First-principles data

Q: What does r²SCAN give for Pb2BiVO6 (space group Cmc21)?
A: The density is 7.77 g/cm³, the energy above competing phases is 7 meV/atom and the cohesive energy is 4.76 eV/atom.

Task: estimate the r²SCAN result for Mn2NiAuSn2 (space group P-4m2).
Answer: density 8.70 g/cm³, energy above competing phases 10 meV/atom, cohesive energy 3.74 eV/atom and states at Fermi level 0.47 per eV per atom

Task: estimate the r2SCAN+rVV10 result for SrBe2N2 (space group I4/mcm).
Answer: density 3.78 g/cm³, energy above competing phases -121 meV/atom and cohesive energy 5.13 eV/atom

Q: What does r²SCAN give for TiNbN3 (space group Cmcm)?
A: The density is 6.11 g/cm³, the cohesive energy is 6.39 eV/atom and the states at Fermi level is 0.08 per eV per atom.

Task: estimate the r²SCAN result for UPtAs (space group P63mc).
Answer: density 13.34 g/cm³, energy above competing phases 11 meV/atom, cohesive energy 5.67 eV/atom and states at Fermi level 0.49 per eV per atom

Task: estimate the r²SCAN result for FeRh3 (space group Pm-3m).
Answer: density 11.22 g/cm³ and states at Fermi level 0.89 per eV per atom

Q: What does r²SCAN give for Zr4Nb8N3 (space group P4/mmm)?
A: The density is 7.93 g/cm³, the energy above competing phases is 53 meV/atom, the cohesive energy is 6.64 eV/atom and the states at Fermi level is 0.95 per eV per atom.

Q: What does r2SCAN+rVV10 give for tantalum dioxyfluoride (space group P4/mmm)?
A: The density is 6.41 g/cm³, the energy above competing phases is 146 meV/atom and the cohesive energy is 6.86 eV/atom.

Task: estimate the PBE result for NaGeN (space group P63mc).
Answer: density 4.14 g/cm³, energy above competing phases 30 meV/atom and cohesive energy 3.49 eV/atom

Task: estimate the r²SCAN result for TiVF6 (space group Fm-3m).
Answer: density 3.00 g/cm³, energy above competing phases -43 meV/atom and cohesive energy 5.34 eV/atom

Q: What does PBE give for EuNi5InAs2 (space group P4/mmm)?
A: The density is 8.47 g/cm³, the energy above competing phases is 15 meV/atom, the cohesive energy is 4.23 eV/atom and the states at Fermi level is 0.85 per eV per atom.

Task: estimate the r2SCAN+rVV10 result for Cs2Tl4Se3 (space group C2/m).
Answer: density 6.69 g/cm³, energy above competing phases 33 meV/atom and cohesive energy 2.86 eV/atom

Q: What does r²SCAN give for Sc2Pd2In (space group P4/mbm)?
A: The density is 7.31 g/cm³, the energy above competing phases is -16 meV/atom, the cohesive energy is 4.60 eV/atom and the states at Fermi level is 0.43 per eV per atom.

Q: What does r²SCAN give for Ni3Ga4 (space group P4/mmm)?
A: The density is 8.22 g/cm³, the energy above competing phases is 70 meV/atom, the cohesive energy is 3.97 eV/atom and the states at Fermi level is 0.42 per eV per atom.

Task: estimate the r²SCAN result for Cs2Li3CrTe4 (space group P21/m).
Answer: density 4.27 g/cm³, energy above competing phases 70 meV/atom and cohesive energy 2.86 eV/atom

Task: estimate the r²SCAN result for Pa3Au (space group Cccm).
Answer: density 15.58 g/cm³, energy above competing phases 256 meV/atom, cohesive energy 5.61 eV/atom and states at Fermi level 1.93 per eV per atom

Task: estimate the r2SCAN+U result for LiVTc2O6 (space group Pnnm).
Answer: density 5.77 g/cm³ and energy above competing phases 59 meV/atom

Task: estimate the r²SCAN result for CaGaO(BO3) (space group Ccc2).
Answer: density 3.26 g/cm³, energy above competing phases 10 meV/atom and cohesive energy 5.92 eV/atom

Task: estimate the r²SCAN result for cubic perovskite potassium niobate.
Answer: density 4.68 g/cm³, energy above competing phases 9 meV/atom and cohesive energy 5.93 eV/atom
Experimentally, it has a density of 4.634 g/cm³ (cubic perovskite, calculated from crystal structure).

Q: What does r²SCAN give for K2SiH6 (space group P-3m1)?
A: The density is 1.69 g/cm³, the energy above competing phases is 18 meV/atom and the cohesive energy is 2.50 eV/atom.

Task: estimate the r²SCAN result for YbLuBeSi2 (space group Cmmm).
Answer: density 7.50 g/cm³, cohesive energy 4.38 eV/atom and states at Fermi level 0.739 per eV per atom

Q: What does r²SCAN give for RbNaMg3O4 (space group Cm)?
A: The density is 3.27 g/cm³, the energy above competing phases is 56 meV/atom and the cohesive energy is 4.37 eV/atom.

Task: estimate the r²SCAN result for TaMo4Sn4 (space group I4/m).
Answer: density 10.01 g/cm³, energy above competing phases 193 meV/atom, cohesive energy 4.71 eV/atom and states at Fermi level 0.35 per eV per atom

Task: estimate the r²SCAN result for Y3Fe8Al (space group R3m).
Answer: density 6.40 g/cm³, energy above competing phases 47 meV/atom, cohesive energy 4.49 eV/atom and states at Fermi level 0.41 per eV per atom